bare RuAl (110) substrate, C atom (in C2H5N; bonded to 3 H and N) of reacted Ta(NMe2)5 (split into C8H24N4Ta (on Al and Ru), C2H5N (on Al and Ru) and H (on Ru)), coverage 1.00 per nm² | r2SCAN ΔSCF on r2SCAN+rVV10 geometries (remark: not checked against measurements; other products may be lower) | C 1s XPS chemical shift vs. C bonded to 3 H and N in gas-phase Ta[N(CH3)2]5 (adsorbate-free surface work function added): -0.15 eV
zirconium nitride (ZrN) (Fm3̄m, cubic), under a constant hydrostatic tension of 2 GPa, in tension along [111], other stresses relaxed, stress and strain counted from the hydrostatic state | r2SCAN meta-GGA | transverse strain along [11̄0] at 15% tensile strain: -3.1 % | transverse strain along [11̄0] at 17.5% tensile strain: -3.4 %
tin monoxide (SnO) (P4/nmm, tetragonal), litharge structure, in tension along [001], other stresses relaxed | optB88-vdW (remark: not checked against measurements) | critical engineering strain ε_c at peak tensile stress: 17.5 %
bare (100)-oriented copper surface, ordered monolayer of the sulfonic acid C4H10O3S (R-SO3H → RSO3* + ½ H2, R = butyl), 5.26 molecules per nm², 2 per cell | optB88-vdW on rev-vdW-DF2 geometries (remark: not checked against measurements; noisy by about 0.05 eV) | work function Φ of the uncoated substrate: 4.83 eV
V_O near the a-Al₂O₃/1L-MoS₂ interface, 3.7 Å into the amorphous Al2O3 from interface 1, total charge 0, reaction: the O vacancy + H2 → 2 H on its cations | HSE06+D3(BJ) (remark: one path at one site in one model; an end point may not be fully relaxed; may include a change elsewhere in the stack; not checked against measurements) | final-state energy, E_FS, with the bare neutral site and H₂ in the gas phase as the energy zero: -0.43 eV
hydrogen interstitial defect in a-In-Si-O, In/Si = 5/1, mean over sites | HISS + transition-state theory with r2SCAN prefactors (remark: a learned potential made the glass; not checked against measurements; in r2SCAN it would probably ionise first at some sites) | log10 of the hop rate (s⁻¹) for the lowest-barrier H jump between metal atoms, charge state -1, 100 °C: 2.0 | log10 of the hop rate (s⁻¹) for the lowest-barrier H jump between metal atoms, charge state -1, 250 °C: 5.2 | log10 of the hop rate (s⁻¹) for the lowest-barrier H jump between metal atoms, charge state -1, 400 °C: 6.9
β-Si3N4 (P63/m), Hf on Si's site next to a vacancy of N, on the N site with 3 Si neighbours at a mean 1.73 Å, net spin 0 μB at charge +1 and 1 μB at charge 0 | HSE06 hybrid DFT (remark: such values missed their lab check) | luminescence band width at 0 K for capture of an electron by the defect with charge +1: 0.52 eV | emission FWHM at 0 K for hole capture in charge state 0: 0.51 eV
F-terminated diamond(100)-(2×1) with one F per dimer atom, etch step (*C)2CF2 + H(g) → (*C)CHF2 + *C• (H• breaking the C-C back bond; once the site has reacted with 1 F2), 1.01 nm² cell | HSE06-D3(BJ)//r2SCAN+rVV10 (remark: this method missed its lab check on barriers; semilocal DFT tends to lower or remove radicals' barriers) | E(TS) − E(adsorbed state): 1.65 eV | energy of the TS referenced to the separated reactants: 1.64 eV | E_b,rev: 3.79 eV | max_(i<j) (E_j − E_i) along the reaction path: 1.65 eV
HCl/anatase-TiO₂(101) (coverage 7.8 nm⁻², clean starting surface), 1.16 nm² cell | r2SCAN+rVV10 (remark: a rebuilt layer, which a real surface needn't reach; from a provisional projection) | mean Cl-Ti ICOHP for added Cl bonded to 1 Ti: -4.22 eV | mean ICOBI per Cl–Ti bond, added Cl with 1 Ti neighbours: 0.86
Si2N2O (Cmc21), F on O's site, net spin 0 μB at charge +1 and 1 μB at charge 0 | HISS (remark: one charge is never the lowest (negative U)) | configuration-coordinate difference ΔQ between the q = +1 and q = 0 equilibrium geometries: 5.58 amu^½ Å | largest atomic displacement between the +1 and 0 charge states: 0.97 angstrom
non-crystalline In–Ga–Zn oxide with [In]:[Ga]:[Zn] = 2:1:1, O atom (bonded to 1 In, 1 Ga and 1 Zn at 1.83 to 2.17 Å), defect-free, quenched sample 8 | LAK on r2SCAN geometries (remark: such values missed their lab check; a learned potential made the glass) | C_Q(¹⁷O): 2.09 MHz
bixbyite (Ia-3) Y₂O₃ with a hydroxylated (111) face carrying bridging OH at an areal density of 3.1 nm⁻², surface Y atom (bonded to 5 O, and to Cl of the adsorbate; 1.5 Å below the adsorbate-free surface's top heavy atom; one of 3 alike) beside reacted SiMe3Cl (split into C3H9Si (on O) and Cl (on Y)), coverage 0.52 per nm² | r2SCAN ΔSCF on r2SCAN+rVV10 geometries (remark: its lab check passed, but had no case like this; other products may be lower; less sure for a transition metal in a compound) | ΔE_B(Y 3d5/2) relative to the substrate line: 0.49 eV | initial-state contribution to the substrate-referenced yttrium 3d5/2 binding-energy shift: 0.52 eV | relaxation contribution to the Y 3d5/2 chemical shift with respect to the substrate peak: -0.03 eV
diniobium nitride (Nb₂N) (P3̄1m, trigonal), F trapped at a vacancy of Nb, F next to 3 Nb and 3 N | r2SCAN meta-GGA | partial charge on fluorine from Bader analysis: -0.79 e | Bader atomic volume of fluorine: 9.8 Å³
wurtzite GaN (P63mc), Fe on Ga's site next to interstitial N, charge -1, spin 3/2, about Cs symmetry, nucleus: N with 1 N at 1.39 Å, 2 Ga at 1.86 to 2.03 Å and 1 Fe at 1.91 Å, part of the defect, 1.91 Å from the atom with the most spin, mean of 2 alike | r2SCAN on HSE06 geometries | e²Qq/h (¹⁴N): -3.55 MHz | spin density integrated over the atom's Voronoi cell: -0.068 electrons
gaseous SnMe3(tBu), name: (tert-butyl)trimethyltin | binary-encounter-Bethe (BEB) theory on G0W0 levels//ωB97X-D3(BJ) (remark: not checked against measurements) | total electron-impact ionization cross section Q_ion(70 eV): 26.3 Å² | total electron-impact ionization cross section Q_ion(100 eV): 25.1 Å² | total electron-impact ionization cross section Q_ion(200 eV): 19.3 Å² | total electron-impact ionization cross section Q_ion(500 eV): 11.1 Å² | total electron-impact ionization cross section Q_ion(1000 eV): 6.64 Å²
HCl attack on a GaCl₂(H₂O)-SbH₂ cluster representing GaSb with Ga–Sb bond rupture in aqueous medium, 3 further explicit waters, etchant at 1 mol/L, its parts already together, a second alternative to the lowest path found, a path on which the metal first binds the new group | PBE0-D3(BJ)/SMD//B3LYP-D4 (remark: this method missed its lab check; the vibrations don't confirm a saddle; the metal has fewer neighbors than in many solids, so may react far more easily than its film; the metal may hold too few waters; ωB97M-V's barriers on metals are below measured ones) | Gibbs free energy barrier at 25 °C (largest rise from the reactants or any preceding minimum): 73.2 kJ/mol